First-principles data

formula & space group & case & theory & WF [eV] \\
\hline
Y2Ni2Sn & Immm & (010) surface, 8.3 Å film & DFT (PBEsol) & 3.99 \\
Sc4GaC2Bi (11-20) & P-6m2 & t_film = 8.4 Å & BEEF-vdW & 3.18 \\
ZrTiSe2Te2 & - & As_Te defect (site 4 of 4) in a sheet, sublattice concentration 1/12 & DFT (r2SCAN) & 5.37 \\
Ta3Al & Cmcm & (001) surface, 4.7 Å film & DFT (PBEsol) & 4.82 \\
Nb3IrPt2 (101) & P4/mmm & t_film = 10.9 Å & DFT (r2SCAN) & 4.50 \\
MoPd2Au2 (10-10) & P-3m1 & t_film = 4.8 Å & DFT (r2SCAN) & 4.88 \\
ZrIrSi (100) & Pnma & t_film = 13.0 Å & r2SCAN+SOC & 4.83 \\
MgSc4Al5 (110) & P4/mmm & t_film = 4.5 Å & hybrid DFT (HSE06) & 3.50 \\
Ba5Bi2O2 (010) & C2/m & t_film = 8.3 Å & DFT (PBEsol) & 2.37 \\
Au5CuSn6 (10-10) & P-31m & t_film = 6.4 Å & DFT (PBEsol) & 4.47 \\
HfTi6Sn4 (10-11) & R-3m & t_film = 4.8 Å & DFT (PBEsol) & 4.03 \\
Zr2TaSnSe8 & - & isolated sheet & DFT (r2SCAN) & 5.49 \\